Simulation summary

Ge(GeH3)(OH)2-H + H2O2 reaction (Ge–H oxidation, aqueous, Ge cluster model), 3 further explicit waters, etchant at 1 mol/L, multistep oxidation by ωB97M-V/SMD//B3LYP-D4 (remark: this method missed its lab check) -> electronic energy of the pre-reaction complex with respect to the separated reactants -44.4 kJ mol⁻¹, TS1 electronic energy relative to infinitely separated reactants (Ge-O bond forming, 2 H transfers) 30.3 kJ mol⁻¹, electronic energy of the adduct intermediate relative to the separated reactants 20.9 kJ mol⁻¹, second-TS electronic energy referenced to the separated reactants, H-O forms, Ge-H breaks and O-O breaks 91.1 kJ mol⁻¹, electronic energy of the exit-channel complex relative to the separated-reactant asymptote -429.4 kJ mol⁻¹
gaseous Cr(CO)5(CNMe), name: pentacarbonyl(methyl isocyanide)chromium by ωB97X-D3(BJ) -> ZPE 2.489 eV
the reaction Ni(dmap)2* → Ni(CH3N(CH3)CHCH(CH3)O)(dmap)* + H* on Ni/Si-terminated NiSi(111) precovered with 1.3 dmap per nm², 1.54 nm² cell, dmap: 1-dimethylamino-2-propoxide by harmonic transition-state theory on RPBE//rev-vdW-DF2 (remark: may be too fast, as any rise to the separated fragments isn't counted; further bonds break past the saddle) -> log10 of the forward rate constant in s⁻¹ at 200 °C -4.8, log10 of the forward rate constant in s⁻¹ at 300 °C -1.6, log10 of the forward rate constant in s⁻¹ at 400 °C 0.7, log10 of the reactive sticking probability at 300 °C, assuming no blocking by the layer -1.5
reaction RuF5* → RuF4* + F* on Al-terminated RuAl(100) precovered with 11.2 F per nm², 1.07 nm² cell by optB88-vdW//rev-vdW-DF2 (remark: the same calculation in rev-vdW-DF2 missed its lab check on clean surfaces' barriers; the surface itself rearranges; the layer rearranges into a higher form than its reference, and a lower one may exist; any barrier to entering the layer is left out) -> transition-state energy relative to the gas-phase reactant -4.85 eV
gas-phase reaction Cr(CO)5(NMe3) → Cr(CO)4(NMe3) + CO by PBE0-D3(BJ) (remark: this method missed its lab check) -> entropy of reaction at 298 K and 1 bar 156 J/(mol K)
clean Si(100)-p(2×2) buckled-dimer surface after addition of 8.5 Br atoms per nm², recoil ejection of SiBr3 from the surface, kick along the outward normal to the group SiBr3 as a whole, which has 1 Si-Si bond to the surface and whose Si lies 1.48 Å below the highest atom, 1.18 nm² cell at 0 K by r²SCAN (remark: Bader's method divides the host's own bonds unreliably) -> Bader charge on the kicked Si atom before the kick 1.78 e, mean partial charge from Bader analysis on the silicon attached to it before momentum transfer 0.13 e
unmodified rhodium (111), ordered monolayer of the amine C6H7N (R-NH2 → RNH2*, R = phenyl) by rev-vdW-DF2 (remark: not checked against measurements; a small difference, which magnifies errors; at one density or more, not every molecule is bonded to the surface) -> reaction energy per additional molecule as coverage goes from 4.02 to 4.60 nm⁻² (negative if favourable) -0.7 eV
an extra Sn atom in amorphous Ru50Zr50, relaxed from the largest voids, mean over sites by r²SCAN (remark: not checked against measurements; a learned potential made the glass; other atoms move most in some hops) -> solution energy at the saddle point of the lowest-barrier hop, relative to bulk Sn 0.96 eV